Within PBEsol, the band of the Si-O stretch of O bonded to Ga and Si (one mode per cell) at the reacting site before the step O-H* + O-SiH2(NEt2)* → (O)2SiH2* + HNEt2 (earlier: SiH2(NEt2)2 binds at O-H and loses NEt2 as HNEt2) on amorphous InGaZnO₄ with 6.9 OH/nm² (simulation cell of 1.2 nm²) (remark: not checked against measurements; one small patch, and a learned potential made the glass) is found to have an IR intensity per cell from the dynamic dipole normal to the surface of 14 km/mol.
Within r2SCAN, monoclinic HfO₂ (space group P21/c) in which lanthanum substitutes for 12.5% of the cations, filling one by one consecutive cation layers normal to b of the polar phase, and 3.12% of the oxygen sites are left empty to compensate (Hf₂₈La₄O₆₂ supercell, zero stress) (remark: not checked against measurements) is found to have a pseudocubic lattice parameter, shortest axis of 5.197 Å, an intermediate pseudocubic lattice parameter of 5.209 Å and a longest edge of the pseudocubic cell of 5.342 Å.
Within r2SCAN molecular dynamics, one impact of a neutral 50 eV Ar atom on Si(100)-(2×1), with one Br on each dimer atom (incident along the normal, aimed at a point 0.1 Å from the highest Si atom, on a line that passes 0.77 Å from Br 2.1 Å above the top and 0.10 Å from Si at the top, slab at 0 K, depths below the host's highest atom, negative above it) (remark: one trajectory, not a mean) is found to have a projectile depth at 0.8 fs of -5.87 Å, a projectile depth at 5 fs of -5.22 Å, a projectile depth at 9.2 fs of -4.57 Å, a projectile depth at 13.5 fs of -3.92 Å, a projectile depth at 18.2 fs of -3.29 Å and a projectile depth at 20.7 fs of -3.06 Å.
Within HSE06, a vanadium interstitial in zinc-blende Si₀.₅Ge₀.₅ (ordered alloy, charge state +1, spin S = 2, near-Td) (remark: the ground state is unsure; a mean over unlike nuclei or directions) is found to have a combined contribution of all germanium atoms to the net spin magnetisation of 0.58 electrons, a combined contribution of all silicon atoms to the net spin magnetisation of 0.48 electrons and a combined contribution of all vanadium atoms to the net spin magnetisation of 2.94 electrons.